{"formula": "MgFeGa₄O₈", "sg": "F4̄3m, no. 216", "case": "at a pressure of 9 GPa", "xc": "DFT (PBEsol)", "net spin moment [μB/atom]": 0.29}
{"formula": "NaYBi", "sg": "I4/mmm, no. 139", "case": "-4.5% equibiaxial strain in (001)", "xc": "MACE-MPA-0 (machine-learned potential)", "energy relative to the unstrained structure [meV/atom]": 40.35, "average in-plane normal stress (+ tensile, − compressive) [GPa]": -5.432}